## BiF<sub>6</sub>Na (space group R-3)
DFT-LDA results
remark: doubtful
m<sub>h</sub>* (harmonic average over directions): 6.116 m_0

## LiZrRuP (space group F-43m)
GGA-PBEsol results
m<sub>h</sub>* (harmonic average over directions): 0.648 m_0
VRH shear modulus G: 63.79 GPa
E<sub>Hill</sub>: 169.7 GPa
elastic stiffness c11: 224.7 GPa
elastic stiffness c12: 136.9 GPa